First-principles data

crystal & system & theory & remark & result \\
\hline
β-Si3N4(0001) with 6.0 NH2 and 6.0 NH per nm² & etch step (*N)2(*NH)SiF + HCl(g) → (*N)(*NH)SiClF + *NH (HCl breaking the Si-N back bond (to *N)), 1.50 nm² cell & rev-vdW-DF2//r²SCAN+rVV10 & r2SCAN+rVV10 missed its lab check on barriers; a higher saddle may lie on the way; the saddle covers only a later part of the step; the saddle covers only part of the step & transition-state energy relative to the final state, E_TS − E_FS 0.27 eV \\
Ge(111):Cl (1 Cl per top Ge) & etch step F(g) → F (on the site's own Ge), with none of the surface's bonds parted (the first reaction of F• near the Ge-Ge back bond of (*Ge)3GeCl), A_cell = 1.25 nm² & HSE06-D3(BJ)//r²SCAN+rVV10 & this method missed its lab check on barriers; a barrierless path may exist; a state is metallic, and so sensitive to the k-mesh; another bond may react more easily; its electronic state is in doubt; semilocal DFT tends to lower or remove radicals' barriers; the etchant has already bound at the start; the saddle covers only part of the step; the saddle may be that of another motion & back-reaction barrier 0.20 eV \\
near-interface V_O at Ge(001)/GeO2, interface model 2 & 1.5 Å into the Ge from interface 1, total charge 0, reaction: Ge-Ge + H2 → Ge-H + H-Ge & HSE06 & one path at one site in one model; the products have a lower arrangement; not checked against measurements & back-reaction barrier, E_b,rev 1.34 eV; E_FS − E_IS 1.21 eV \\
Si(100)-(2×1):H with one H per dimer atom & etch step (*Si)SiBr3 → *SiBr + SiBr2(g) (SiBr2 leaving; once the site has reacted with 2 HBr), A_cell = 1.18 nm² & HSE06-D3(BJ)//r²SCAN+rVV10 with a ωB97M-V cluster correction & r2SCAN+rVV10 missed its lab check on barriers; may include the relief of strain in an etched pit; the saddle may be that of another motion & reverse activation barrier with respect to the adsorbed final state 0.25 eV \\
bare alpha-quartz SiO2 (0001) with bridging-oxygen (siloxane) termination & reaction Ta(NMe2)5 → Ta(NMe2)4* + NMe2* (dissociative adsorption), A_cell = 1.44 nm² & r²SCAN+rVV10 & this method missed its lab check on barriers; another bond may react more easily; may be largely strain & energy barrier in the reverse direction 0.13 eV \\
a Ge dangling bond (backed by two Si and one Ge) near the interface of SiO2 on relaxed Si0.75Ge0.25(001) & 1.4 Å into the Si0.75Ge0.25 from interface 1, total charge +1, reaction: Ge-H + H on an anion → bare Ge + H2 & HISS & one path at one site in one model; the same calculation in HSE06 missed its lab check & back-reaction barrier, E_b,rev 0.37 eV \\
clean AlN(10-10) & reaction GaCl3(g) → GaCl2* + Cl* (dissociative adsorption; GaCl2 goes to the N atom and Cl to the Al atom) at two bonded surface atoms (bare Al and bare N), 1.23 nm² cell & rev-vdW-DF2//r²SCAN+rVV10 & r2SCAN+rVV10 missed its lab check on barriers; a higher saddle may lie on the way; the saddle covers only a later part of the step; the saddle covers only part of the step; the saddle may be that of another motion & reverse barrier height E_b,rev 0.25 eV \\